Computed values

Ga4V3Ta (Cm); r2SCAN meta-GGA; formation energy -0.20 eV per atom
InGa3SbAs3 (Pm); HSE06 hybrid DFT; formation energy -0.36 eV per atom